First-principles data

Compound, Space group, Case, Functional, Remark, Result, experimental value
trigonal MgZn2Te3, #156, -, HSE, -, volume 30 Å3/atom, -
hexagonal Y2AgAuTe, #187, P = 3 GPa, HISS, without LO-TO splitting, highest-frequency Γ mode without LO–TO splitting 207 cm-1, -
hexagonal ZrNbMoN3, #182, -, MACE-MPA-0 (machine-learned potential), -, bulk modulus B 327 GPa, -
monoclinic Lu2In2Se5S, #8, -, rVV10, -, calculated direct band gap 0.336 eV, -
cubic SrMg3Si2, #224, -, GGA-PBEsol, -, calculated energy gap 0.0 eV, -
cubic Ni, #223, -, r²SCAN, -, density of electronic states g(E) within roughly 0.2 eV on either side of the Fermi level 1.955 states/eV per atom; spin polarization near E_F -85.87 %; maximum site-projected spin moment 0.759 μ_B, "Ni (fcc, Fm-3m): ordered moment 0.6 μB (for Ni, 0 K, neutron diffraction)"
CdTl4P4S, R3m, -, HISS, -, volume 26 Å3/atom, -
hcp Co, -, +4.5% shear deformation between [1-100] and [0001], PET-OMat-S (machine-learned potential), -, E_strain 5.414 meV/atom; shearing stress 3.524 GPa, -
cubic V2MoCr, #225, +0.75% [110] uniaxial strain, GGA-PBEsol, without LO-TO splitting, highest-frequency Γ mode without LO–TO splitting 307 cm-1, -
trigonal Fe3AlNi2, #156, -, r2SCAN+rVV10, -, magnetization M 1.6 Bohr magnetons per atom, -
YMg2SbO6, R3, on the lattice of YCd2SbO6, r2SCAN+D3(BJ), -, ε(0) 16, -
tetragonal Ca3Hf2O7, #139, -, revPBE0, -, calculated direct band gap 6.316 eV, -